Computed values

low-cristobalite SiO2(101) (single-silanol coverage: 4.9 nm⁻²), band of the bend of OH bonded to Si (mixed with the Si-O stretch of OH bonded to Si; the 4th highest in wavenumber of 4 such; one mode per cell) at the reacting site after the step O-H* + Si(nPr)(OMe)3 → O-Si(nPr)(OMe)2* + MeOH, 1.6 nm² cell / PBEsol (remark: not checked against measurements; the product may have lower forms; rough, from few k-points) / infrared intensity (per cell, summed over both in-plane directions) 230 km/mol